Computed values

| Compound | Space group | System | Theory | Remark | ¹⁷⁷Hf isotropic hyperfine parameter a_iso [MHz] | Axial part (A∥ − A_iso)/2 of the ¹⁷⁷Hf hyperfine tensor [MHz] |
|---|---|---|---|---|---|---|
| monoclinic hafnium oxide | P21/c, #14 | W_Hf-V_Hf, charge -3, spin 1/2, about C1 symmetry, nucleus: Hf with 7 O at 2.06 to 2.25 Å, 3.48 Å from the atom with the most spin | PBEsol on HSE06 geometries | hardly checked against measurements for such a metal; the isotropic part lacks core polarization | 13.0 | -0.25 |